First-principles data

Q: What does PBEsol ΔSCF on r²SCAN+rVV10 geometries give for a surface Zr atom (bonded to 6 O, and to O of the adsorbate; 1.5 Å below the adsorbate-free surface's top heavy atom) beside intact adsorbed tBuCOOH on monoclinic ZrO2(-111) hydroxylated to 4.5 bridged OH groups/nm² (adsorption density 0.75 nm⁻²) (remark: its lab check passed, but had no case like this; at best metastable, as a reacted form is lower; less sure for a transition metal in a compound)?
A: The Zr 3d5/2 core-level shift with respect to the substrate line is -0.10 eV.